Simulation summary

Crystal & Symmetry & System & Functional & Remark & Result \\
\hline
C$_2$H$_6$ adsorbate on Ir(211) & - & - & detailed balance with unit sticking on optB88-vdW//rev-vdW-DF2 & the same calculation in rev-vdW-DF2 missed its lab check on binding energies & log10 of the desorption rate constant in s⁻¹ (200 °C) 10.6; log10 of the desorption rate constant in s⁻¹ (300 °C) 11.2; log10 of the desorption rate constant in s⁻¹ (400 °C) 11.7 \\
trinickel silicide & Pm-3m & N$_\text{i}$ diffusion, P_NH$_3$ = P_H$_2$ = 1 bar, hypothetical dilute solution with compound formation suppressed & r²SCAN + harmonic transition-state theory & not checked against measurements; reaching this path from the most stable site may cost more & log10 of the permeability in atoms/(m s) (100 °C) -28.1; log10 of the permeability in atoms/(m s) (400 °C) -5.0; log10 of the permeability in atoms/(m s) (800 °C) 5.9 \\
BN & F-43m & Cr on B's site, charge +1, 2 unpaired electrons, no free-carrier scattering, 1e20 defects/cm³ & HSE06 (partly with r²SCAN force constants) + T-matrix and Boltzmann transport & the same calculation in r2SCAN missed its lab check on dopants that give free carriers; the defect's scattering is probably a little low; leaves out scattering by the defect's spin or reorientation; from a small supercell, whose images affect the defect strongly & lattice thermal conductivity at 300 K (free paths limited by boundaries to 20 nm) 58.1 W/(m K); lattice thermal conductivity at 300 K (free paths limited by boundaries to 100 nm) 142 W/(m K); lattice thermal conductivity at 300 K (free paths limited by boundaries to 1000 nm) 245 W/(m K) \\
CH$_2$-bridged OSG (SiCOH) with CH$_2$ at 25% of the bridging sites (modeled as Si$_{32}$C$_{16}$O$_{48}$H$_{32}$) & - & reaction Si-O + H2O → Si-OH + H-O of one molecule with one Si-O bond, for one 1.62 Å Si–O bond selected for low product energy, attacked Si coordinated by 4 O, leaving O by 2 Si, Si–O–Si angle 162° & r²SCAN on r²SCAN+rVV10 geometries & not checked against measurements; the glass is a bond-switching model & energy of the molecule beside the bond before it reacts (relative to the free gas and the empty glass) -0.24 eV \\
gas-phase SH⁺ formation via e⁻ + PCl$_2$(SH) → PCl$_2$ + SH⁺ + 2e⁻ & - & - & r²SCAN-D4//ωB97X-D3(BJ) & not checked against measurements & thermochemical threshold energy at 0 K 12.91 eV \\
OsAl & Pm-3m & Al on Os's site paired with one Os vacancy & PBEsol + transition-state theory with r²SCAN vibrations & the same calculation in r2SCAN missed its lab check on diffusion in compounds & log10 of the defect's own diffusion coefficient in cm²/s at 300 °C -26.6 \\
isolated system of one neutral sulfur atom and one neutral palladium atom & - & lowest-lying state found, measured from the free-atom dissociation limit & scalar-relativistic MP2 & not checked against measurements & interaction energy (1.2 Å apart) 36.88 eV; interaction energy (1.3 Å apart) 21.90 eV; interaction energy (1.4 Å apart) 12.14 eV; interaction energy (1.5 Å apart) 5.923 eV; interaction energy (1.6 Å apart) 2.000 eV; interaction energy (1.8 Å apart) -1.800 eV \\
zero-bias junction of FE HfO$_2$(001) (Pca2_1) with N-terminated VN(111) on both sides & - & 8 cation planes thick, rock-salt VN strained to fit the film, abrupt single-domain model, polarization counted from cubic fluorite, at the interface that the polarization points away from & r²SCAN+rVV10 & not checked against measurements; an electrode reconstructed; the film reconstructed here & areal density of contacts from the film's O to the electrode's V 7.6 per nm²; shortest length of contacts from the film's O to the electrode's V 1.73 Å; mean length of contacts from the film's O to the electrode's V 1.88 Å; areal density of contacts from the film's Hf to the electrode's N 2.5 per nm²; shortest length of contacts from the film's Hf to the electrode's N 2.23 Å; mean length of contacts from the film's Hf to the electrode's N 2.33 Å \\
a free-standing (101) film of 8 cation layers cut from polar orthorhombic (Pca21) HfO2 & - & polar axis c, at +1.5% biaxial strain, bare & one-shot HSE06 on r²SCAN+rVV10 orbitals and geometries & this method missed its lab check; it may have no barrier to the lower form; only metastable; the k-mesh can miss a band edge & ionisation energy (from the bulk band edge, polarization's positive face) 6.41 eV; ionisation energy (from the bulk band edge, polarization's negative face) 8.52 eV \\
gallium zinc oxide (amorphous, 1 Ga per 1 Zn) & - & Zn atom (neighbours O at 1.88, 1.99 and 2.38 Å; nearest metal Ga at 3.11 Å; 1.89 Å from the defect) with the most spin in its sphere at an O vacancy (charge +1; the missing O was bonded to 1 Ga and 3 Zn; nearest metals Zn at 1.9 Å, Zn at 2.0 Å, Zn at 2.1 Å, Ga at 2.1 Å and Ga at 3.2 Å) & LAK on r²SCAN geometries & not checked against measurements; a learned potential made the glass; the isotropic part lacks core polarization; this form is never the stable one in HSE06 & isotropic ⁶⁷Zn hyperfine coupling 376 MHz; principal ⁶⁷Zn hyperfine value (smallest in size) 365 MHz; principal ⁶⁷Zn hyperfine value (middle in size) 367 MHz; principal ⁶⁷Zn hyperfine value (largest in size) 394 MHz \\
gas-phase reaction InMe2F → InMeF + Me & - & - & a collision-limit estimate on ωB97M-V//PBE0-D3(BJ) & not checked against measurements & log10 of an upper bound on the high-pressure rate constant in s⁻¹ (200 °C) -11.2; log10 of an upper bound on the high-pressure rate constant in s⁻¹ (300 °C) -6.1; log10 of an upper bound on the high-pressure rate constant in s⁻¹ (400 °C) -2.5 \\
elementary step SiF$_2$N(CH$_3$)$_2$* + * → N(CH$_3$)$_2$* + SiF$_2$* on tetragonal WSi$_2$(112) with Si termination & - & - & harmonic transition-state theory on optB88-vdW//rev-vdW-DF2 & the same calculation in rev-vdW-DF2 missed its lab check on barriers & log10 of the forward rate constant in s⁻¹ (200 °C) 6.5; log10 of the forward rate constant in s⁻¹ (300 °C) 7.7; log10 of the forward rate constant in s⁻¹ (400 °C) 8.5; log10 of the backward rate constant in s⁻¹ (300 °C, per site at unit coverages) 9.2 \\
cyclo[C(CH$_2$CH$_3$)CH$_2$CH$_2$CHCHCH]* + * → cyclo[C(CH$_2$CH$_3$)CH$_2$CHCHCHCH]* + H* over Mo(111) & - & - & RPBE//rev-vdW-DF2 & not checked against measurements & reaction energy (each species adsorbed separately) -0.17 eV \\
interstitial H in amorphous InGaZnO4 (cooled at 270 K/ps) & - & 168-atom sample no. 6 & r²SCAN & a learned potential made the glass; not checked against measurements & mean energy over all O sites, relative to the most stable form found (charge +1) 0.87 eV; standard deviation of the energy over all O sites (charge +1) 0.33 eV \\
the reaction Zn(Me-amd)* → Zn* + Me-amd* on Rh(111) & - & Me-amd: N,N'-dimethylacetamidinate & harmonic transition-state theory on optB88-vdW//rev-vdW-DF2 & the same calculation in rev-vdW-DF2 missed its lab check on barriers & log10 of the forward rate constant in s⁻¹ (200 °C) 12.6; log10 of the forward rate constant in s⁻¹ (300 °C) 12.6; log10 of the forward rate constant in s⁻¹ (400 °C) 12.6; log10 of the backward rate constant in s⁻¹ (300 °C, per site at unit coverages) 9.6 \\
a-Al$_2$O$_3$ with a surface OH coverage of 7.2 per nm² & - & MoCl5 adsorbed on a full inhibitor layer of benzotriazole (bound by benzotriazole + OH* → C6H4N3* + H2O; 3.6 per nm²), simulation cell cross-section 1.11 nm² & transition-state theory on HSE06-D3(BJ)//r²SCAN+rVV10 & not checked against measurements; one patch of a glass that a learned potential made; the slab has a lower form; with estimated vibrations & Arrhenius activation energy of molecular desorption (400 °C) 0.67 eV; log10 of the rate constant of molecular desorption in s⁻¹ (250 °C) 10.0; log10 of the rate constant of molecular desorption in s⁻¹ (400 °C) 11.5; log10 of the rate constant of molecular desorption in s⁻¹ (550 °C) 12.4 \\
Si-Ge bond breaking by F⁻(aq) in SiGe modeled as a SiH(SiH$_3$)$_2$-GeH$_3$ cluster & - & 1 M etchant, 3 more waters treated explicitly, associative channel & LC-ωPBE-D3(BJ)/SMD//B3LYP-D4 & this method missed its lab check; no saddle was found, so a constrained structure stands in for it & Gibbs energy of the second transition state relative to the separated reactants (Si-Ge breaks, 25 °C) 120.8 kJ/mol \\
silver adatom on free-standing single-layer 1T-SnS$_2$ & - & - & rev-vdW-DF2 & - & most stable charge with Fermi level in mid gap 1 e \\
isolated system of one neutral zirconium atom and one neutral cesium atom & - & lowest-energy spin-unrestricted solution found & scalar-relativistic PBE0 & unlike r2SCAN's & net number of unpaired spins (0.45 Å apart) 3; net number of unpaired spins (1.5 Å apart) 3; net number of unpaired spins (1.6 Å apart) 3; net number of unpaired spins (2.6 Å apart) 3; net number of unpaired spins (2.8 Å apart) 3 \\
rock-salt MgO with 1 Ba for Mg in 16 formula units & - & stress-free, space group Im-3m & HSE06 on r²SCAN+rVV10 geometries & not checked against measurements & computed band gap 5.63 eV \\
gaseous SnH2(AsH3) & - & name: (arsine)dihydridotin & ωB97M-V without VV10//ωB97X-D3(BJ) & not checked against measurements & mean static electronic polarizability 13.2 Å³ \\
H-covered silicon (001) surface with 2×1 periodicity, apart from the reaction site, containing one subsurface C atom just under the reaction site & - & reaction Si2H6(g) → SiH3* + SiH3* (dissociative adsorption) at the two atoms of one dimer (bare Si and bare Si), periodic surface cell, 2.36 nm² & r²SCAN+rVV10 & - & zero-point correction to the activation barrier (from the adsorbed state) -0.07 eV; zero-point correction to the transition-state energy (relative to the separated reactants) -0.03 eV; zero-point correction to the adsorption energy before reaction 0.04 eV; zero-point correction to the reaction energy (from the separated reactants to the product) 0.06 eV \\
Al occupying one N lattice site in an orthorhombic-phase Hf$_{0.5}$Zr$_{0.5}$O$_2$ stack with TiN(111) top and bottom electrodes and excess O at an areal density of 5.6 nm⁻² & - & outermost electrode layer at interface 1, site coordinated by 6 Ti, 6.3×10¹³ cm⁻² & LAK & one site in one model; the defect moves or rebonds away from this site & Bader charge of the Al atom 1.53 e \\
gas-phase reaction SnCl3(NHMe) → SnHCl3 + HN=CH2 & - & - & PBE0-D3(BJ) & - & magnitude of the transition state's imaginary frequency 815 cm-1; C-H distance in the transition state (breaking bond) 1.798 Å; Sn-N distance in the transition state (breaking bond) 2.162 Å; Sn-H distance in the transition state (forming bond) 1.884 Å \\
electron-impact ion-pair formation from gas-phase Cu(N$_2$) giving N$_2$⁺ + Cu⁻ & - & - & B2GP-PLYP-D3(BJ)//ωB97X-D3(BJ) & not checked against measurements & thermochemical threshold energy at 0 K 14.51 eV \\
w-GaN with 6.25% Hf and 2.08% compensating vacancies on the cation sublattice & - & zero external stress, random alloy modelled by one Ga$_{44}$Hf$_3$N$_{48}$ SQS, no domain walls & r²SCAN & not checked against measurements & elastic constant C11 328 GPa; elastic constant C12 130 GPa; elastic constant C13 97 GPa; elastic constant C33 348 GPa; elastic constant C44 89 GPa \\
aqueous half-reaction [Ru(HO2)(H2O)5]³⁺ + e⁻ ⇌ [Ru(HO2)(H2O)5]²⁺ & - & ligand, in any protonation state: peroxide & ωB97M-V/SMD//B3LYP-D4 with no outer waters and a literature proton hydration energy & this method missed its lab check; the method's mean absolute error on like measurements is 0.49 V; a structure keeps a stray imaginary mode; a ligand is largely a radical, so the oxidation state is only formal & standard reduction potential vs SHE 2.19 V \\
gaseous Ir(CO)3 & - & name: tricarbonyliridium & ωB97M-V without VV10//ωB97X-D3(BJ) & not checked against measurements & mean static electronic polarizability 13.1 Å³ \\
amorphous Si$_3$N$_4$ with surface densities of 4.3 NH$_2$ and 4.3 NH per nm² & - & reaction [C3H6Cl2Si]H* + RuO4 → [C3H6Cl2Si]ORuO2(OH)* at a full inhibitor layer of trichloro(propyl)silane (bound by Si(nPr)Cl3 + H* → SiC3H7Cl2* + HCl; 2.6 per nm²), less one molecule per cell,, A = 1.16 nm², P = 10 Pa & transition-state theory on HSE06-D3(BJ)//r²SCAN+rVV10 & not checked against measurements; from a constrained structure, not a true saddle; its edge-sharing tetrahedra may be unusually reactive; one patch of a glass that a learned potential made; the slab has a lower form; with estimated vibrations & Arrhenius activation energy of the reaction from the adsorbed state (250 °C) 0.38 eV; log10 of the rate constant of the reaction from the adsorbed state in s⁻¹ (250 °C) 7.7; log10 of the reverse rate constant in s⁻¹ (250 °C) -3.4; log10 of the forward rate per site in s⁻¹, ignoring the reverse reaction (250 °C) 0.2 \\
4-atom W cluster adsorbed on Si(111) whose top Si atoms each carry one CH$_3$ & - & putative global minimum, unreacted with the surface & rev-vdW-DF2 & the same calculation in r2SCAN+rVV10 missed its lab check; rests on an intact structure that is metastable against reacting with the surface & binding energy per atom against isolated adatoms (positive if bound) 4.04 eV; energy per atom relative to the bulk metal 4.44 eV; binding energy per atom against free atoms (positive if bound) 4.29 eV; energy to split into adsorbed clusters of 2 and 2 atoms 5.82 eV \\
GaN(0001), with OH on three in four of the top Ga atoms and H2O on the rest & - & reaction O-H* + SiMe3(NMe2) → O-SiMe3* + HNMe2 (SiMe3(NMe2) = (dimethylamino)trimethylsilane), 1.05 nm² cell & rev-vdW-DF2//r²SCAN+rVV10 & not checked against measurements; the polar slab has an unscreened field; the slab has a lower form & reaction energy (from the separated reactants to the adsorbed products) -0.72 eV; reaction energy (from the separated reactants to the separated products) -0.44 eV; desorption energy of the gaseous product 0.28 eV \\
Y,Ge-codoped m-Hf$_{0.5}$Zr$_{0.5}$O$_2$ (P21/c), 12.5% Y and 6.25% Ge per cation site, compensating V_O on 3.12% of O sites & - & fully relaxed, single Hf$_{13}$Zr$_{13}$Y$_4$Ge$_2$O$_{62}$ SQS & r²SCAN+rVV10 & - & density 7.422 g/cm³; effective polar phonon frequency 340 cm-1 \\